| formula | case | functional | remark | core-level In 3d5/2 binding-energy shift (relative to the substrate's own line) [eV] |
|---|---|---|---|---|
| bare amorphous InGaZnO4 | surface In atom (bonded to 4 O, and to C of the adsorbate; 1.1 Å below the adsorbate-free surface's top heavy atom) beside intact adsorbed AlMe3, coverage 0.86 per nm² | HSE06 ΔSCF on r2SCAN+rVV10 geometries | its lab check passed, but had no case like this; one small patch, and a learned potential made the glass; at best metastable, as a reacted form is lower | -0.06 |
| hydroxylated bixbyite In2O3(111) surface with 3.4 bridging OH groups per nm² | surface In atom (bonded to 5 O, and to O of the adsorbate; 1.7 Å below the adsorbate-free surface's top heavy atom; one of 2 alike) beside the adsorbed product of the step O-H* + MoO2Cl2 → O-MoO2Cl* + HCl, areal coverage of 0.56 per square nanometer | PBEsol ΔSCF on r2SCAN+rVV10 geometries | its lab check passed, but had no case like this; the product may have lower forms | 0.31 |